{"formula": "rhodium", "sg": "Fm-3m, cubic", "case": "N atoms dispersed at random in the lattice interstices, defect-to-lattice-site ratio 12.0:100", "xc": "r2SCAN on PBEsol geometries", "rough proportion of the projected density of states (PDOS) at the Fermi energy due to rhodium [%]": 99, "rough proportion of the projected density of states (PDOS) at the Fermi energy due to nitrogen [%]": 1}
{"formula": "a-SiO2 surface, OH coverage 4.1 nm⁻²", "case": "reaction O-H* + (O)2Si(SiCl3)Cl* → (O)3Si(SiCl3)* + HCl (later ligand exchange; following O-H* + Si2Cl6 → O-Si(SiCl3)Cl2* + HCl and then O-H* + O-Si(SiCl3)Cl2* → (O)2Si(SiCl3)Cl* + HCl; the grafted Si is bonded to two O of the surface; SiCl3 = trichlorosilyl), slab model with a 1.45 nm² lateral cell", "xc": "RPBE//r2SCAN+rVV10", "remark": "not checked against measurements; may be largely strain; one patch of a glass that a learned potential made", "reaction energy ΔEr to the isolated products [eV]": 1.74, "energy of reaction to the adsorbed products (desorption not included) [eV]": 1.78, "energy cost of desorbing the gaseous product from the surface [eV]": -0.05}
{"formula": "bare Cu(111) substrate", "case": "ordered monolayer of the alcohol C12H26O (R-OH → RO* + ½ H2, R = dodecyl), surface density 5.21 molecules per nm², 2 in each cell", "xc": "r2SCAN+rVV10 on rev-vdW-DF2 geometries", "remark": "this kind of calculation missed its lab check; such changes were mostly too negative", "change in work function after coating (Δφ) [eV]": -1.61}
{"formula": "θ-alumina", "sg": "C2/m, monoclinic", "case": "V_Al–V_O, charge +1, spin 1, on the Al site with 4 O at a mean 1.77 Å and the O site with 3 Al at a mean 1.83 Å, about C1 symmetry, nucleus: O with 3 Al at 1.79 to 1.93 Å, 3.07 Å from the atom with the most spin", "xc": "PBEsol on HSE06 geometries", "isotropic ¹⁷O HFCC [MHz]": -14.1, "A_dip(¹⁷O) (A∥ = A_iso + 2A_dip) [MHz]": -34.4, "¹⁷O CQ [MHz]": -5.34, "spin density integrated over the atom's Voronoi cell [electrons]": 0.434}
{"formula": "MoOCl4* → MoOCl3* + Cl* on Mo(110) precovered with 14.3 Zn/nm²", "case": "slab area 1.12 × 10⁻¹⁴ cm² per cell", "xc": "optB88-vdW//rev-vdW-DF2", "remark": "the same calculation in rev-vdW-DF2 missed its lab check on clean surfaces' barriers; DFT didn't follow the whole path", "activation energy (Ea) relative to the adsorbed reactant state [eV]": 0.43, "TS energy vs. gas-phase reactant [eV]": -2.19}
{"formula": "TaRuP", "sg": "Pnma", "case": "r2SCAN structure, axes b < a < c", "xc": "PBEsol + Boltzmann transport with a constant mean free path", "remark": "not checked against measurements", "transverse orbital magnetoresistance Δρ/ρ at Bλ = 100 T nm (averaged over three axes) [%]": 1.7, "transverse orbital magnetoresistance Δρ/ρ at Bλ = 1000 T nm (averaged over three axes) [%]": 60, "longitudinal orbital MR (three-axis average, field × mean free path = 100 T nm) [%]": 0.60, "longitudinal orbital MR (three-axis average, field × mean free path = 1000 T nm) [%]": 10}
{"formula": "beryllium-doped GaAs (F-43m) with a dopant concentration of 6.9×10²⁰ atoms/cm³ (3.12% of the gallium replaced)", "case": "neutral dopants on a regular lattice, r2SCAN cell of the dopant-free crystal", "xc": "r2SCAN", "remark": "the same calculation in HSE06 missed its lab check", "spin-orbit correction to the optical mass of the rigid-band host at equal hole concentration [%]": 23}
{"formula": "freestanding (100)-oriented Hf0.5Zr0.5O2 thin film 6 cation layers thick, cut from the ferroelectric orthorhombic Pca2_1 phase", "case": "polar along c, Hf and Zr ordered in alternate layers, after adsorption of 4 H2O on each face of the 26 Å² cell", "xc": "r2SCAN+rVV10", "remark": "the same calculation in HSE06 missed its lab check; some molecules are loosely bound and turn easily; sensitive to the arrangement of H; the k-mesh can miss a band edge", "ionisation energy from the bulk band edge (polarisation's positive face) [eV]": 5.53, "bulk-referenced IP on the negative side of the polarization [eV]": 5.80}
{"formula": "CH3CH2CH3(ads) on the mixed Sc–Si termination of ScSi(010) (unit cell edges c < a < b)", "xc": "detailed balance with unit sticking on optB88-vdW//rev-vdW-DF2", "remark": "the same calculation in rev-vdW-DF2 missed its lab check on binding energies; the program warned about an electronic state", "log₁₀ of the desorption rate coefficient in s⁻¹ at 200 °C": 10.6, "log₁₀ of the desorption rate coefficient in s⁻¹ at 300 °C": 11.5, "log₁₀ of the desorption rate coefficient in s⁻¹ at 400 °C": 12.2}
{"formula": "aqueous [VF3(H2O)3]⁻", "case": "octahedral, quartet", "xc": "B3LYP-D4/C-PCM with no outer waters", "max. harmonic vib. freq. [cm⁻¹]": 3826}
{"formula": "aqueous half-reaction [Sn(OH)3(H2O)3]⁺ + 2 H⁺ + 2 e⁻ ⇌ [Sn(OH)(H2O)3]⁺ + 2 H2O", "xc": "r2SCAN-D4/SMD//B3LYP-D4 with no outer waters", "remark": "the same calculation in ωB97M-V/SMD missed its lab check; the method's mean absolute error on like measurements is 0.26 V", "standard reduction potential E° versus the standard hydrogen electrode [V]": 0.28}
{"formula": "fluorinated m-HfO2(-111) (18.3 F/nm²)", "case": "one impact of a neutral 25 eV Ar atom, normal impact, in-plane distance from the aim point 1.14 Å for F (height 1.0 Å) and 1.30 Å for Hf (depth 0.5 Å), sample at 0 K, depths referenced to the topmost host atom, negative outward", "xc": "r2SCAN molecular dynamics", "remark": "one trajectory, not a mean", "slab kinetic energy at 1.2 fs [eV]": 0.00, "slab kinetic energy at 7.1 fs [eV]": 0.00, "slab kinetic energy at 13.1 fs [eV]": 0.04, "slab kinetic energy at 19.4 fs [eV]": 1.35, "slab kinetic energy at 20.7 fs [eV]": 2.22, "slab kinetic energy at 26.8 fs [eV]": 5.82}
{"formula": "amorphous sp²-bonded BN", "case": "reaction B-N + NH3 → B-NH2 + H-N of one molecule with one B-N bond, at one 1.48 Å bond picked for a low transition state, with the attacked B bonded to 3 N, and the leaving N to 3 B at angles of 102° and 143° to the bond", "xc": "r2SCAN+rVV10", "remark": "the glass is a bond-switching model; other bonds change too", "zero-point contribution to the energy of reaction (referenced to the isolated molecule and pristine glass) [eV]": 0.15}
{"formula": "gas-phase reaction TaCl4(NMe2) → TaHCl4 + MeN=CH2", "xc": "ωB97M-V//PBE0-D3(BJ)", "remark": "not checked against measurements; the saddle lies below the separated products", "ΔH‡ (298 K), one step [kJ mol⁻¹]": 176.7, "single-step Gibbs free energy barrier at 298 K and 1 bar [kJ mol⁻¹]": 180, "single-step Gibbs free energy barrier at 500 K and 1 bar [kJ mol⁻¹]": 182, "single-step Gibbs free energy barrier at 700 K and 1 bar [kJ mol⁻¹]": 184}
{"formula": "isolated Pt adatom on Pt(111) with 0.25 ML O", "xc": "transition-state theory on PBEsol", "remark": "not checked against measurements; the adatom is metastable, as it's lower once it enters or rearranges the surface; the added element's arrangement is assumed; the prefactor is assumed, and may be tenfold off", "surface-diffusion hop rate per path, lowest-barrier direction, 25 °C [s⁻¹]": 4.4, "surface-diffusion hop rate per path, lowest-barrier direction, 100 °C [s⁻¹]": 1500, "surface-diffusion hop rate per path, lowest-barrier direction, 250 °C [s⁻¹]": 1.3e+06, "surface-diffusion hop rate per path, lowest-barrier direction, 400 °C [s⁻¹]": 5.8e+07}
{"formula": "N_O defect in a-In-Ga-O (In/Ga = 2/1)", "case": "averaged across sites, EF at the CBM, relative to half the N2 and half the O2 energies", "xc": "r2SCAN", "remark": "a learned potential made the glass; not checked against measurements, and a related check on crystals missed", "formation energy of the defect in the +1 charge state [eV]": 5.15, "formation energy of the defect in the -1 charge state [eV]": 4.34}
{"formula": "tetragonal P4mm PbZr0.5Ti0.5O3(001) ferroelectric capacitor with Pt(001) electrodes under short-circuit boundary conditions", "case": "17 cation planes thick, ending in PbO, ordered alloy, fcc Pt strained to fit the film, abrupt single-domain model, planes counted from the interface that the polarization points away from", "xc": "r2SCAN+rVV10", "remark": "not checked against measurements", "polar cation–anion off-centring along the film normal in cation layer 13 [Å]": 0.46, "polar cation–anion off-centring along the film normal in cation layer 14 [Å]": 0.35, "polar cation–anion off-centring along the film normal in cation layer 15 [Å]": 0.46, "polar cation–anion off-centring along the film normal in cation layer 16 [Å]": 0.36, "polar cation–anion off-centring along the film normal in cation layer 17 [Å]": 0.39}
{"formula": "InAl7N8", "sg": "Cm, monoclinic", "case": "Co_In defect, ordered phase of the alloy", "xc": "r2SCAN", "number of unpaired electrons (q = +2)": 0.0, "number of unpaired electrons (q = 0)": 4, "number of unpaired electrons (q = -1)": 3, "μ_Co in the PAW sphere at defect charge state q = 0 [μB]": 2.84, "μ_Co in the PAW sphere at defect charge state q = -1 [μB]": 2.47}
{"formula": "amorphous phase of In-Ga-Zn-O with 3:2:1 cation stoichiometry", "case": "O atom (bonded to 3 Ga; 2.18 Å from the defect) at an O vacancy (charge +2; the missing O was bonded to 2 In and 2 Ga; nearest metals In at 2.2 Å, Ga at 2.2 Å, Ga at 2.3 Å, In at 2.4 Å and In at 3.0 Å)", "xc": "HSE06 on r2SCAN geometries", "remark": "such values missed their lab check; a learned potential made the glass; includes a lasting rearrangement of the glass", "electric quadrupole coupling constant C_Q of the O-17 nucleus [MHz]": 6.30}
{"formula": "Mg-doped monoclinic HfO2 (P21/c) with Mg on 6.25% of cation sites and charge-compensating vacancies on 3.12% of O sites", "case": "epitaxial constraint: polar phase (111), biaxial strain 0%, orientation of lowest energy for this phase, 1 SQS, Hf30Mg2O62", "xc": "r2SCAN+rVV10", "remark": "not checked against measurements; the monoclinic phase is strongly distorted", "⟨ε^S⟩, static relative permittivity": 24.8, "εr,⊥ (static, clamped), long axis ~55° and twofold axis ~55° to the film's normal, normal within its acute angle": 21.3, "orientationally averaged ε∞": 4.45, "minimum principal static dielectric constant (clamped, constant strain)": 15.7, "intermediate principal value of the clamped static dielectric tensor": 22.0, "highest principal component of the static clamped-strain permittivity": 36.6}
{"formula": "gas-phase dissociative electron attachment e⁻ + Ir(acac)(chd) → Ir(chd) + acac⁻", "case": "acac: acetylacetonato, chd: 1,3-cyclohexadiene", "xc": "PBE0-D3(BJ)//ωB97X-D3(BJ)", "remark": "not checked against measurements", "thermochemical reaction threshold ΔE(0 K) [eV]": 2.46}
{"formula": "isolated neutral Xe–Tl atom pair", "case": "state: lowest found, energy reference: free atoms", "xc": "scalar-relativistic PBE0", "remark": "not checked against measurements", "interaction energy at a separation of 0.9 Å [eV]": 598.9, "interaction energy at a separation of 1 Å [eV]": 382.0, "interaction energy at a separation of 1.1 Å [eV]": 247.0}
{"formula": "IrF5* + AlH3F* → IrHF5* + AlH2F* on Ir(111)", "xc": "optB88-vdW//rev-vdW-DF2", "remark": "this method puts whole depositions too far uphill; a bond is so stretched that an adsorbate may be little more than its pieces", "reaction energy for separately adsorbed reactants and products [eV]": 0.61}
{"formula": "NiI adsorbed on Ni/Si-terminated NiSi(010) (axes b < a < c)", "xc": "optB88-vdW//rev-vdW-DF2", "remark": "the same calculation in rev-vdW-DF2 missed its lab check", "formation energy relative to Ni(s), HI(g) and H2(g) [eV]": -2.14}